Calculated properties

[r²SCAN+rVV10] cubic LaAlO₃(110)/cubic CdS(110) junction: interface separation energy = 0.594 J/m², shortest interatomic distance across the interface = 2.21 Å, dipole potential step across the interface = -0.144 eV
[r²SCAN+rVV10] Fe₃Si(100)/AgCuS(010) junction (remark: this method failed a lab check: work of separation): interface separation energy = 2.87 J/m²